DFT results

Calculations on PbAl2BaO6 (R-3, #148) with MACE-MPA-0 (machine-learned potential) yield an elastic constant C44 of 17.70 GPa, a Poisson's ratio (Hill average) of 0.326, a longitudinal speed of sound in a polycrystal of 5.305 km/s, a transverse speed of sound in a polycrystal of 2.695 km/s and an elastic Debye temperature of 361.4 K. Calculations on AlGa3As3Sb (R3m, #160) with GAM yield an elastic constant C44 of 32.30 GPa, a Poisson's ratio (Hill average) of 0.214, a Vickers hardness (empirical estimate) of 5.297 GPa, a longitudinal speed of sound in a polycrystal of 4.577 km/s, a transverse speed of sound in a polycrystal of 2.760 km/s and an elastic Debye temperature of 305.6 K. Calculations on MgRhGa (P-62m) with PET-MAD-S 1.6 (machine-learned potential) yield an elastic constant C44 of 52.43 GPa, a Poisson's ratio (Hill average) of 0.373, a longitudinal speed of sound in a polycrystal of 4.693 km/s, a transverse speed of sound in a polycrystal of 2.111 km/s and an elastic Debye temperature of 280.7 K. Calculations on PbOsTaLi (F-43m, #216) with DFT (PBEsol) yield an elastic constant C44 of 83.01 GPa, a Poisson's ratio (Hill average) of 0.337, a longitudinal speed of sound in a polycrystal of 4.179 km/s, a transverse speed of sound in a polycrystal of 2.071 km/s and an elastic Debye temperature of 273.5 K. Calculations on PbInScI6 (P312, #149) with PET-OMat-S (machine-learned potential) yield an elastic constant C44 of 4.64 GPa, a Poisson's ratio (Hill average) of 0.324, a longitudinal speed of sound in a polycrystal of 1.934 km/s, a transverse speed of sound in a polycrystal of 0.986 km/s and an elastic Debye temperature of 91.86 K. With AM05, we obtain for Rb2SiH6 (Fm-3m, #225) an elastic constant C44 of 10.19 GPa, a Poisson's ratio (Hill average) of 0.245, a longitudinal speed of sound in a polycrystal of 3.470 km/s, a transverse speed of sound in a polycrystal of 2.018 km/s and an elastic Debye temperature of 270.8 K. Calculations on Zn2Hg2CdS5 (I-4m2, #119) with MACE-MPA-0 (machine-learned potential) yield an elastic constant C44 of 28.55 GPa, a Poisson's ratio (Hill average) of 0.342, a longitudinal speed of sound in a polycrystal of 3.867 km/s, a transverse speed of sound in a polycrystal of 1.897 km/s and an elastic Debye temperature of 220.0 K. Calculations on CaZn2GaSi (I4mm) with PET-OMat-S (machine-learned potential) yield an elastic constant C44 of 46.62 GPa, a Poisson's ratio (Hill average) of 0.222, a longitudinal speed of sound in a polycrystal of 4.984 km/s, a transverse speed of sound in a polycrystal of 2.978 km/s and an elastic Debye temperature of 369.5 K. With MACE-MPA-0 (machine-learned potential), we obtain for MgCd2Bi2 (P-3m1) an elastic constant C44 of 14.59 GPa and a Poisson's ratio (Hill average) of 0.347. Calculations on SnRuMg2 (P63/mmc, #194) with MACE-MPA-0 (machine-learned potential) yield an elastic constant C44 of 33.23 GPa, a Poisson's ratio (Hill average) of 0.324, a longitudinal speed of sound in a polycrystal of 4.548 km/s, a transverse speed of sound in a polycrystal of 2.320 km/s and an elastic Debye temperature of 286.2 K. Calculations on Pd3AuZn4 (P4/mmm) with PET-MAD-S 1.6 (machine-learned potential) yield an elastic constant C44 of 67.19 GPa, a Poisson's ratio (Hill average) of 0.390, a longitudinal speed of sound in a polycrystal of 3.835 km/s, a transverse speed of sound in a polycrystal of 1.630 km/s and an elastic Debye temperature of 225.5 K. Calculations on AlTi5C2 (P-6m2, #187) with PET-OMAD-S (machine-learned potential) yield an elastic constant C44 of 63.24 GPa, a Poisson's ratio (Hill average) of 0.244, a longitudinal speed of sound in a polycrystal of 7.268 km/s, a transverse speed of sound in a polycrystal of 4.228 km/s and an elastic Debye temperature of 583.1 K. Calculations on GaB3N3P (R3m, #160) with DFT (PBEsol) yield an elastic constant C44 of 121.6 GPa, a Poisson's ratio (Hill average) of 0.245, a longitudinal speed of sound in a polycrystal of 9.879 km/s, a transverse speed of sound in a polycrystal of 5.741 km/s and an elastic Debye temperature of 924.5 K. With PET-OMAD-S (machine-learned potential), we obtain for Hf3CN2 (P-62m, #189) an elastic constant C44 of 46.56 GPa, a Poisson's ratio (Hill average) of 0.308, a longitudinal speed of sound in a polycrystal of 5.300 km/s, a transverse speed of sound in a polycrystal of 2.793 km/s and an elastic Debye temperature of 405.9 K. Calculations on Sc2SeTe (R-3m) with MACE-MPA-0 (machine-learned potential) yield an elastic constant C44 of 48.20 GPa, a Poisson's ratio (Hill average) of 0.260, a longitudinal speed of sound in a polycrystal of 4.580 km/s, a transverse speed of sound in a polycrystal of 2.608 km/s and an elastic Debye temperature of 303.2 K. With DFT (PBEsol), we obtain for CsCO3 (R-3c, #167) an elastic constant C44 of 4.73 GPa, a Poisson's ratio (Hill average) of 0.382, a longitudinal speed of sound in a polycrystal of 2.531 km/s, a transverse speed of sound in a polycrystal of 1.107 km/s and an elastic Debye temperature of 130.7 K. With DFT (PBEsol), we obtain for Zn2AgPt (Fm-3m, #225) an elastic constant C44 of 79.88 GPa, a Drude plasma energy (mean over directions) of 8.373 eV, a resistivity times mean free path, ρλ (mean over directions) of 8.168 10⁻¹⁶ Ω m² and a Poisson's ratio (Hill average) of 0.409. With PET-MAD-S 1.6 (machine-learned potential), we obtain for Al2PtMo (P4/mmm, #123) (remark: doubtful: it relaxed to a cell whose proportions differ from the given one's by over 8%) an elastic constant C44 of 109.2 GPa, a Poisson's ratio (Hill average) of 0.320, a longitudinal speed of sound in a polycrystal of 5.360 km/s, a transverse speed of sound in a polycrystal of 2.759 km/s and an elastic Debye temperature of 375.8 K. Calculations on TlSiP (R3m) with DFT (PBEsol) yield an elastic constant C44 of 29.50 GPa, a Poisson's ratio (Hill average) of 0.270, a longitudinal speed of sound in a polycrystal of 4.276 km/s, a transverse speed of sound in a polycrystal of 2.400 km/s and an elastic Debye temperature of 274.3 K. Calculations on AuPd5 (P4/mmm, #123) with EAM (force field) yield an elastic constant C44 of 64.37 GPa, a Poisson's ratio (Hill average) of 0.391, a longitudinal speed of sound in a polycrystal of 4.287 km/s, a transverse speed of sound in a polycrystal of 1.813 km/s and an elastic Debye temperature of 246.9 K. Calculations on Ca2CuInS4 (I-42m) with PET-MAD-S 1.6 (machine-learned potential) yield an elastic constant C44 of 6.55 GPa and a Poisson's ratio (Hill average) of 0.422. Calculations on Hg6CdS7 (R3m, #160) with Stillinger-Weber (force field) yield an elastic constant C44 of 23.60 GPa, a Poisson's ratio (Hill average) of 0.328, a longitudinal speed of sound in a polycrystal of 3.752 km/s, a transverse speed of sound in a polycrystal of 1.901 km/s and an elastic Debye temperature of 216.7 K. Calculations on Au4Pt4Rh (I4/mmm, #139) with PET-OMat-S (machine-learned potential) yield an elastic constant C44 of 57.13 GPa, a highest zone-centre vibration of the computed cell of 165.9 cm⁻¹, an energy of mixing from Pt5Au4 and Rh5Au4 in the I4/mmm structure of -3.551 meV/atom, a Poisson's ratio (Hill average) of 0.397, a longitudinal speed of sound in a polycrystal of 3.606 km/s and a transverse speed of sound in a polycrystal of 1.492 km/s. With PET-OMat-S (machine-learned potential), we obtain for In2SrH2 (P-3m1, #164) an elastic constant C44 of 22.55 GPa, a Poisson's ratio (Hill average) of 0.229, a longitudinal speed of sound in a polycrystal of 3.475 km/s, a transverse speed of sound in a polycrystal of 2.061 km/s and an elastic Debye temperature of 251.1 K. Calculations on RbK2ScCl6 (R-3) with DFT (PBEsol) yield an elastic constant C44 of 6.62 GPa, a highest zone-centre vibration of the computed cell of 281.1 cm⁻¹, an energy of mixing from K3ScCl6 and Rb3ScCl6 in the R-3 structure of 5.982 meV/atom, a Poisson's ratio (Hill average) of 0.325, a longitudinal speed of sound in a polycrystal of 3.357 km/s and a transverse speed of sound in a polycrystal of 1.711 km/s. With DFT (PBEsol), we obtain for SnAuCu (I4mm, #107) an elastic constant C44 of 36.14 GPa, a Drude plasma energy (mean over directions) of 7.392 eV, a Drude plasma energy (in the basal plane) of 7.938 eV, a Drude plasma energy (along c) of 6.156 eV, a resistivity times mean free path, ρλ (mean over directions) of 10.71 10⁻¹⁶ Ω m² and a resistivity times mean free path, ρλ (in the basal plane) of 9.505 10⁻¹⁶ Ω m². Calculations on CdMgSi2P4 (I-4, #82) with PET-OMAD-S (machine-learned potential) yield an elastic constant C44 of 47.14 GPa, a Poisson's ratio (Hill average) of 0.334, a longitudinal speed of sound in a polycrystal of 6.073 km/s, a transverse speed of sound in a polycrystal of 3.033 km/s and an elastic Debye temperature of 368.3 K. With DFT (PBEsol), we obtain for BaSr2Al2MoO9 (P-3m1) an elastic constant C44 of 81.31 GPa, a highest zone-centre vibration of the computed cell of 784.3 cm⁻¹, an energy of mixing from Sr3Al2MoO9 and Ba3Al2MoO9 in the P-3m1 structure of 8.367 meV/atom, a Poisson's ratio (Hill average) of 0.251, a longitudinal speed of sound in a polycrystal of 7.153 km/s and a transverse speed of sound in a polycrystal of 4.122 km/s. Calculations on RbSnInCl6 (P312) with r2SCAN meta-GGA yield an elastic constant C44 of 6.60 GPa, a Poisson's ratio (Hill average) of 0.411, a longitudinal speed of sound in a polycrystal of 2.453 km/s, a transverse speed of sound in a polycrystal of 0.952 km/s and an elastic Debye temperature of 99.24 K. With PET-OMat-S (machine-learned potential), we obtain for Sn2Pt3Ti3Si (P3m1, #156) an elastic constant C44 of 56.74 GPa, a Poisson's ratio (Hill average) of 0.316, a longitudinal speed of sound in a polycrystal of 4.836 km/s, a transverse speed of sound in a polycrystal of 2.509 km/s and an elastic Debye temperature of 312.5 K. With DFT (PBEsol), we obtain for ZrY2O3 (I4/mmm, #139) an elastic constant C44 of 30.08 GPa, a Poisson's ratio (Hill average) of 0.337, a longitudinal speed of sound in a polycrystal of 6.044 km/s, a transverse speed of sound in a polycrystal of 2.998 km/s and an elastic Debye temperature of 427.1 K. With PET-MAD-S 1.6 (machine-learned potential), we obtain for Cu6ZnSi (P-6m2, #187) an elastic constant C44 of 56.42 GPa, a Poisson's ratio (Hill average) of 0.304, a longitudinal speed of sound in a polycrystal of 5.114 km/s, a transverse speed of sound in a polycrystal of 2.713 km/s and an elastic Debye temperature of 397.3 K.